Computed values

According to PBE, a (11-20)-oriented surface of Al2CS in R3m, #160 (thickness t = 10.4 Å) has an E_vac − E_VBM of 4.75 eV.
At the rVV10 level, a 2D form of WTe2 in R3m, #160 (1 monolayer) shows an E_vac − E_VBM of 4.82 eV.
According to LDA, the (010) surface of BiSbSTe2 in C2/m (4.2 Å film) has an E_vac − E_VBM of 5.26 eV.
At the PBE+D2 level, a (1 1 0)-oriented surface of Li4NH in I41/a, #88 (thickness t = 8.5 Å) shows an E_vac − E_VBM of 3.48 eV.
At the PBE level, a (1 0 0)-oriented surface of GaB2As3 in Imm2, #44 (thickness t = 5.4 Å) shows an E_vac − E_VBM of 5.29 eV.
According to PBEsol, a (0 0 1)-oriented surface of orthorhombic NaBF4 (thickness t = 6.9 Å) has an E_vac − E_VBM of 9.24 eV.
At the HSE06@PBE level, a (0 0 1)-oriented surface of cerussite (PbCO3) in Pnma, #62 (thickness t = 8.6 Å) shows an E_vac − E_VBM of 7.29 eV.
At the HSE06@PBE level, a (1 1 0)-oriented surface of chalcopyrite LiInTe2 in I-42d, #122 (thickness t = 6.9 Å) shows an E_vac − E_VBM of 5.97 eV.
According to PBEsol, a (11-20)-oriented surface of ordered In0.4Ga0.6As in R3m, #160 (thickness t = 8.2 Å) has an E_vac − E_VBM of 4.96 eV.
At the LDA level, a 2D form of BN in Fmm2, #42 (1 monolayer) shows an E_vac − E_VBM of 6.12 eV.
According to MS2, a 2D form of bulk Janus 3R-MoSSe (N = 2 layers) (remark: doubtful) has an E_vac − E_VBM of 4.56 eV.
At the LAK level, a (0 0 1)-oriented surface of LiAlO2 in P41212, #92 (thickness t = 4.7 Å) shows an E_vac − E_VBM of 6.42 eV.
According to HSE06@PBE, a 2D form of ordered W0.5Mo0.5Te1.5Se0.5 (remark: doubtful) has an E_vac − E_VBM of 5.08 eV.
At the AM05 level, a (1 1 0)-oriented surface of VNiSi in F-43m, #216 (thickness t = 7.7 Å) shows an E_vac − E_VBM of 4.53 eV.
According to PBE, the (100) surface of Ga3Al2P2As3 in Imm2 (6.0 Å film) has an E_vac − E_VBM of 5.31 eV.
At the PBEsol level, a (1 1 0)-oriented surface of ordered Mg0.5Cd0.25Zn0.25O in P4mm, #99 (thickness t = 4.4 Å) shows an E_vac − E_VBM of 5.01 eV.